Calculated properties

Compound	Symmetry	System	Functional	Remark	d_NN(B), bulk, q = +3 [Å]	Löwdin charge of B in the bulk, charge state +3 [e]
SiC	F-43m	interstitial B at the C core of the Lomer edge dislocation, Burgers vector 1/2⟨110⟩, line along ⟨110⟩, glide plane (001), core structure: 5/7 ring, one defect per 12.3 Å of line	r2SCAN	the crystal between the cell's cores is strongly sheared	1.74	0.20